First-principles data

* In2GaP2Bi in P3m1, Sn substituting for Bi, 1 in 4: DFT (r2SCAN) a 4.236 Å, lattice parameter c 10.55 Å, average bond length at the dopant site (4 nearest neighbors) 2.650 Å, atomic volume change ΔΩ/Ω_0 -0.835 %
* Ga6AsN5 in P31m, #157, silicon-on-gallium substitution (site 2 of 3), site fraction 1/18: DFT (PBE) a 5.842 Å, lattice parameter c 5.405 Å, average bond length at the dopant site (4 nearest neighbors) 1.816 Å, atomic volume change ΔΩ/Ω_0 -0.103 %
* AlTaCSi in R3m, #160, gallium-on-silicon substitution, site fraction 1/7: DFT (PBE) a 3.055 Å, lattice parameter c 19.91 Å, average bond length at the dopant site (12 nearest neighbors) 2.915 Å, atomic volume change ΔΩ/Ω_0 0.686 %
* cubic BaCl2 in Fm-3m: DFT (r2SCAN) a 7.334 Å, theoretical density 3.506 g/cm^3, ⟨d_NN⟩ 3.176 Å, minimum nearest-neighbour distance 3.176 Å [lab value: a = 7.311 Å (fluorite); BaCl2 (Pnma): density = 3.9 g/cm³ (298 K)]
* Ti4NbN5 in Immm, #71, oxygen-on-nitrogen substitution (site 3 of 3), O doping level: 20%: DFT (PBE) a 3.034 Å, b lattice parameter 4.287 Å, lattice parameter c 15.27 Å, average bond length at the dopant site (6 nearest neighbors) 2.199 Å, atomic volume change ΔΩ/Ω_0 0.843 %
* ordered Sc0.5In0.5N in Pmmn, #59: DFT-LDA a 3.221 Å, b lattice parameter 4.534 Å, lattice parameter c 6.355 Å
* TiPdSi2 in Pmn21, #31: DFT (PBEsol) a 3.911 Å, b lattice parameter 5.726 Å, lattice parameter c 5.041 Å
* TiPd2Zn in P4/mmm, #123, manganese-on-titanium substitution, Mn doping level: 25%: DFT (PBEsol) a 3.194 Å, lattice parameter c 5.653 Å, average bond length at the dopant site (10 nearest neighbors) 2.723 Å, atomic volume change ΔΩ/Ω_0 -0.871 %
* MoReS2Te2 in Cm: PBE+D3(BJ) a 12.89 Å, b lattice parameter 3.262 Å, lattice parameter c 5.730 Å, theoretical density 8.388 g/cm^3, ⟨d_NN⟩ 2.489 Å, conventional unit cell angle β 98.67 °
* HfNbN2 in P-6m2, #187, carbon-on-nitrogen substitution, site fraction 1/18: DFT (PBEsol) a 3.030 Å, lattice parameter c 5.479 Å, average bond length at the dopant site (6 nearest neighbors) 2.214 Å, atomic volume change ΔΩ/Ω_0 0.322 %
* NbMoSe3Te in P3m1, #156: r2SCAN+rVV10 a 3.445 Å, lattice parameter c 13.22 Å
* ordered Cd0.5Zn0.5Se in P-4m2, #115, aluminum-on-zinc substitution, site fraction 1/8: DFT (PBEsol) a 4.144 Å, lattice parameter c 5.960 Å, average bond length at the dopant site (4 nearest neighbors) 2.439 Å, atomic volume change ΔΩ/Ω_0 1.406 %